DFT results

Within transition-state theory on HSE06-D3(BJ)//r2SCAN+rVV10, the reaction SiMe3(NMe2) → SiC5H15N(H)* (in which the surface's O-H bond parts, with what it took from the surface in brackets; SiMe3(NMe2) = (dimethylamino)trimethylsilane) on GaN(0001), with OH on three in four of the top Ga atoms and H2O on the rest (1.05 nm² cell, gas at 10 Pa) (remark: r2SCAN+rVV10 missed its lab check on sticking probabilities; no saddle was found; the polar slab has an unscreened field; the product can fall back, so it assumes a further step that takes 1 s; the slab has a lower form) is found to have a log10 of the net rate per site in s⁻¹, ignoring competing reactions (150 °C) of -5.8, a log10 of the net rate per site in s⁻¹, ignoring competing reactions (250 °C) of -7.4, a log10 of the net rate per site in s⁻¹, ignoring competing reactions (350 °C) of -8.5 and a log10 of the net rate per site in s⁻¹, ignoring competing reactions (450 °C) of -9.3.

Within r2SCAN, Ge (Fd-3m) with Sb on 0.781% of the Ge sites (3.4×10²⁰ cm⁻³) (periodic array of neutral dopants, at the undoped r2SCAN lattice, no spin-orbit coupling, conduction band edge taken at L) (remark: the same calculation in HSE06 missed its lab check; the band edge that is followed isn't the host's outermost in this method) is found to have a calculated change in the band gap on doping (between the host-like band edges) of -0.003 eV.

Within LAK on r2SCAN geometries, a Zn atom (bonded to 4 O at 1.87 to 2.11 Å) in a-InGaZnO (In:Ga:Zn = 4:1:1) (defect-free, quenched sample 1) (remark: such values missed their lab check; a learned potential made the glass) is found to have a quadrupole coupling C_Q of ⁶⁷Zn of -31.3 MHz.

atomic Ni adsorbed on Al/Ni-terminated NiAl(110) was studied in RPBE//rev-vdW-DF2 (remark: the same calculation in rev-vdW-DF2 missed its lab check), where its formation energy (against Ni(s)) equals 0.87 eV.

Within r2SCAN + T-matrix and Boltzmann transport, Ca_Ga in AsGa (charge -1, no free-carrier scattering, 1e20 defects/cm³) (remark: this method missed its lab check on dopants that give free carriers; the defect's scattering is probably a little low) is found to have a lattice thermal conductivity at 200 K of 27.6 W/(m K), a lattice thermal conductivity at 400 K of 16.3 W/(m K) and a lattice thermal conductivity at 600 K of 11.6 W/(m K).

(2,4-dimethylpentadienyl)(ethylcyclopentadienyl)ruthenium adsorbed on a full inhibitor layer of pyridine (bound by pyridine → pyridine*; 2.5 per nm²) on clean Ru(0001) surface (1.57 nm² cell, gas at 10 Pa) was studied in transition-state theory on rev-vdW-DF2//r2SCAN+rVV10 (remark: not checked against measurements; with estimated vibrations), where its log10 of the equilibrium fractional coverage by the intact molecule, ignoring reactions (250 °C) equals -8.7.

Within RPBE ΔSCF on r2SCAN+rVV10 geometries, a Cl atom (bonded to Ta, and to Mo of the surface; one of 2 alike) of intact adsorbed TaCl5 on clean Mo(110) surface (coverage 0.89 per nm²) (remark: not checked against measurements; at best metastable, as a reacted form is lower) is found to have a core-level Cl 2p3/2 binding-energy shift (relative to Cl bonded to Ta in gaseous TaCl5, 2.32 Å from its heavy neighbour, after adding the adsorbate-free surface's work function) of -2.09 eV.

the aqueous equilibrium C9H8NO⁺ ⇌ C9H7NO + H⁺ (ligand, in any protonation state: 8-hydroxyquinolinate) was studied in r2SCAN-D4/SMD//B3LYP-D4 with 12 explicit outer waters (remark: the method's mean absolute error on like measurements is 2.0 log units), where its pKa at 25 °C equals 5.4.

Within CCSD(T)//ωB97X-D3(BJ), the dissociation of SbBr2 into SbBr and Br in the gas phase (remark: not checked against measurements) is found to have a bond dissociation energy at 0 K of 2.57 eV.

the gas-phase dissociative ionization e⁻ + InMe2I → InMeI + CH3⁺ + 2 e⁻ was studied in ωB97M-V//ωB97X-D3(BJ) (remark: not checked against measurements), where its thermochemical threshold energy at 0 K equals 12.40 eV.

platinum-electrode stack, Pt(111)/a-HfO2/Pt(111), with one oxygen vacancy (2.1 Å from the electrode's outer plane at interface 1, at a site bonded to 2 Hf + 1 Pt, 9.9×10¹³ per cm²) was studied in PBEsol (remark: one site in one model; includes a wider rearrangement of the stack; not checked against measurements), where its formation energy at the electrode's Fermi level (against O2 molecules) equals 2.23 eV and its scavenging energy to move this site's O into the electrode (negative if favourable) (between the electrode's inner atoms) equals 3.36 eV.

An O atom (bonded to 3 In and 1 Zn; to 3 In without the defect; 3.87 Å from the defect) at interstitial H (charge +1; as a hydroxyl; nearest metals Zn at 2.4 Å, In at 2.6 Å, Ga at 2.6 Å, In at 2.8 Å and In at 3.1 Å) in a-InGaZnO (In:Ga:Zn = 5:1:3) was studied in r2SCAN (remark: such values missed their lab check; a learned potential made the glass; the sign means little, as η is near 1), where its quadrupole coupling C_Q of ¹⁷O equals -2.61 MHz and its field-gradient asymmetry η equals 0.93.

Within scalar-relativistic LDA, the carbon–selenium neutral-atom pair in isolation (lowest electronic state found, head-on collision, by centre-of-mass energy) (remark: not checked against measurements) is found to have a distance of closest approach (at 1 eV) of 1.245 Å, a distance of closest approach (at 3 eV) of 1.214 Å, a distance of closest approach (at 10 eV) of 1.132 Å, a distance of closest approach (at 30 eV) of 0.997 Å, a distance of closest approach (at 100 eV) of 0.782 Å and a distance of closest approach (at 300 eV) of 0.564 Å.

the gas-phase dissociation MoO2Cl(NEtMe) → MoO2(NEtMe) + Cl was studied in ωB97M-V//ωB97X-D3(BJ) (remark: not checked against measurements), where its bond dissociation energy at 0 K equals 4.24 eV.

Within HSE06 on r2SCAN geometries, an O atom (bonded to 1 In and 2 Ga; 3.84 Å from the defect) at interstitial H (charge -1; as a hydroxyl; nearest metals Zn at 2.4 Å, In at 2.5 Å, In at 2.5 Å, In at 2.6 Å and In at 2.9 Å) in amorphous In-Ga-Zn oxide (In:Ga:Zn = 2:3:1) (remark: such values missed their lab check; a learned potential made the glass; metals trap two of the electrons, and in HSE06 such forms are almost never as stable as charge +1; includes a lasting rearrangement of the glass; the sign means little, as η is near 1) is found to have a quadrupole coupling C_Q of ¹⁷O of 5.79 MHz.

AlCl adlayer on the Ir(111) surface (1.03 nm² cell) was studied in rev-vdW-DF2 (remark: lies above a mixture of thinner and denser layers in rev-vdW-DF2), where its work function (6.8 per nm²) equals 4.95 eV and its mean Bader charge per adsorbate (6.8 per nm²) equals 1.26 e.